## initially bare Cu(111), after adsorbing 6.1 Br per nm², removal of one surface atom as CuBr2(g), 0.66 nm² cell
r2SCAN+rVV10 results
remark: not checked against measurements; an upper bound
ΔE_removal at the most favorable site found, with any ligands drawn from the surface: 5.42 eV

## the reaction MoCl* → Mo* + Cl* on Mo(110) precovered with 14.3 Si per nm², 1.12 nm² cell
harmonic transition-state theory on RPBE//rev-vdW-DF2 results
remark: the surface itself rearranges; the barrier may be too high, as the path starts above the reactants' lowest state
log10 of the forward rate constant in s⁻¹ at 200 °C: 5.0
log10 of the forward rate constant in s⁻¹ at 300 °C: 6.2
log10 of the forward rate constant in s⁻¹ at 400 °C: 7.1
log10 of the reverse rate constant in s⁻¹ at 300 °C, per site at unit coverages: 8.7